First-principles data

compound  symmetry  lab value  theory  formation energy [eV per atom]
MoNaRbO4  I-4, tetragonal  -  r²SCAN  -2.21
ZrCl2F2  I4/mmm  -  r2SCAN+rVV10  -3.02
Ru2LaC2  Fddd, orthorhombic  -  r²SCAN  -0.20
TaSi2  Cmcm  TaSi2 (P6222): formation enthalpy = -28 kcal/mol (approximate value)  r²SCAN  -0.25